Computed values

When Ta<sub>2</sub>MoS<sub>6</sub> (P-62m) is calculated with r²SCAN with spin-orbit coupling, the r2SCAN average energy separation of spin-split bands at the Fermi level is 39 meV.

We ran r²SCAN with spin-orbit coupling on LaPtSi (I4<sub>1</sub>md) and found that its r2SCAN average energy separation of spin-split bands at the Fermi level is 145 meV.

When La<sub>2</sub>NiIrSi<sub>6</sub> (P4mm) is calculated with r²SCAN with spin-orbit coupling, the r2SCAN average energy separation of spin-split bands at the Fermi level is 54 meV.

We ran r²SCAN with spin-orbit coupling on Nb<sub>2</sub>Pt<sub>3</sub>Sn<sub>3</sub> (Imm2) and found that its r2SCAN average energy separation of spin-split bands at the Fermi level is 66 meV.

When NbPt<sub>2</sub>Sn<sub>2</sub> (R3m) is calculated with r²SCAN with spin-orbit coupling, the r2SCAN average energy separation of spin-split bands at the Fermi level is 127 meV.

When BaPdPb (P2<sub>1</sub>3) is calculated with r²SCAN with spin-orbit coupling, the r2SCAN average energy separation of spin-split bands at the Fermi level is 94 meV.

When Nb<sub>2</sub>WHTe<sub>6</sub> (Cm) is calculated with r²SCAN with spin-orbit coupling, the r2SCAN average energy separation of spin-split bands at the Fermi level is 41 meV.

We ran r²SCAN with spin-orbit coupling on WC-type ZrTe and found that its r2SCAN average energy separation of spin-split bands at the Fermi level is 27 meV.

When PdSnPo (P2<sub>1</sub>3) is calculated with r²SCAN with spin-orbit coupling, the r2SCAN average energy separation of spin-split bands at the Fermi level is 117 meV.

When RbAgPb<sub>3</sub> (I4mm) is calculated with r²SCAN with spin-orbit coupling, the r2SCAN average energy separation of spin-split bands at the Fermi level is 230 meV.

We ran r²SCAN with spin-orbit coupling on TaWS<sub>4</sub> (Pm) and found that its r2SCAN average energy separation of spin-split bands at the Fermi level is 195 meV.

When Ti<sub>3</sub>W<sub>2</sub>NiSi<sub>3</sub> (Amm2) is calculated with r²SCAN with spin-orbit coupling, the r2SCAN average energy separation of spin-split bands at the Fermi level is 78 meV.

When SrAgPb (P-6m2) is calculated with r²SCAN with spin-orbit coupling, the r2SCAN average energy separation of spin-split bands at the Fermi level is 117 meV.

We ran r²SCAN with spin-orbit coupling on NbMoTe<sub>4</sub> (Cm) and found that its r2SCAN average energy separation of spin-split bands at the Fermi level is 101 meV.

We ran r²SCAN with spin-orbit coupling on LaIrGe (I4<sub>1</sub>md) and found that its r2SCAN average energy separation of spin-split bands at the Fermi level is 141 meV.